Within r2SCAN+rVV10, initially bare amorphous Al2O3, after replacing 14.4 O per nm² by S (1.11 nm² cell) (remark: a rebuilt layer, which a real surface needn't reach; from a provisional projection; one patch of a glass that a learned potential made; the slab may be too thin) is found to have a mean S-Al ICOHP (added S bonded to 3 Al, with at least one of those over 0.6 Å above it) of -5.12 eV and a mean S-Al bond order ICOBI (added S bonded to 3 Al, with at least one of those over 0.6 Å above it) of 0.66.